Computed values

## Mo3Ru [Immm]
optPBE-vdW results
computed energy gap: 0.00 eV
lab value: Mo3Ru (A15, Pm-3n): band gap = 0 eV (a metal, no gap)